Calculated properties

SiH2OH* dissociating to SiH2* + OH* on Mo/Si-terminated tetragonal MoSi2 (110)
functional: rev-vdW-DF2
O-Si bond length in the transition state (breaking bond): 2.27 Å
imaginary frequency of the transition state (magnitude, rigid slab): 194 cm^-1
net Bader charge of the adsorbate at the transition state: -0.85 e
ZPE difference between transition state and initial state: -0.03 eV